DFT results

ωB97X-D3(BJ) predicts that the oxidative addition reaction Rh(CH2CHCH2)(CO)2 + Cl2 → Rh(CH2CHCH2)Cl2(CO)2 in the gas phase has a first reactant's Hirshfeld charge on rhodium of 0.16 e, a length of the Cl-Cl bond of the second reactant that undergoes reaction of 1.98 Å, an order of the reacting chlorine-chlorine bond in the second reactant from Mayer analysis of 1.10 and a reaction-site Cl charge in the second reactant from Hirshfeld population analysis of 0 e.

ωB97X-D3(BJ) gives the oxidative addition reaction Rh(CH2CHCH2)(CO) + HF → RhH(CH2CHCH2)F(CO) in the gas phase a first reactant's Hirshfeld charge on rhodium of 0.19 e, an internuclear distance of the reacting F–H bond in the second reactant of 0.93 Å, a BO_Mayer(F–H) of the reacting bond in reactant 2 of 0.97 and a F Hirshfeld charge (reactant 2) of -0.22 e.

ωB97X-D3(BJ) gives the oxidative addition reaction RhH(CO)3 + N2H4 → RhH(NH2)2(CO)3 in the gas phase a first reactant's Hirshfeld charge on rhodium of 0.07 e, a length of the N-N bond of the second reactant that undergoes reaction of 1.42 Å, an order of the reacting nitrogen-nitrogen bond in the second reactant from Mayer analysis of 1.08 and a reaction-site N charge in the second reactant from Hirshfeld population analysis of -0.23 e.